Task: estimate the HSE06 result for a P-on-O substitution (5-fold site) in Ca₂O₄Zr (Pbam) (site fraction 1/16).
Answer: substitution energy E_sub 7.85 eV

Q: What does SCAN+rVV10 give for a Ge-on-Ag substitution (site 2 of 2) in Ag₃PSe₄ (Pmn2₁) (site fraction 1/12) (remark: doubtful: it includes the strain energy of another functional's geometry)?
A: The substitution energy E_sub is 1.06 eV.